DFT results

Q: What does HSE06 with spin-orbit coupling give for Cs2Sb [Pnma] (on the r2SCAN+rVV10 structure)?
A: The computed least direct gap is 0.86 eV.

Q: What does MS2 give for orthorhombic CdCsDySe₃ [Cmcm] (remark: 4f levels left out)?
A: The computed least direct gap is 2.56 eV.
In experiments on CdCsDySe3 (Cmcm), the band gap is 2.57 eV (single crystal, (010) face).